First-principles data

When the Sb_Si substitutional defect at the coincidence-site-lattice interface of Si-terminated CoSi₂(111) and Ru(0001) (most stable site, one solute atom per 0.86 nm², matched at 7:13 surface cells, rotated by 5.2°, Ru strained by 2% and 2%) is calculated with r²SCAN (remark: an idealized interface, with no sites tried inside the Ru), the solute-to-nearest-Co distance for the Sb solute is 2.43 angstrom, the solute-to-nearest-Si distance for the Sb solute is 2.71 angstrom, the atoms-in-molecules (AIM) charge of the Sb solute atom is 0.30 e and the site volume of the Sb solute from Voronoi tessellation is 15.7 Å3.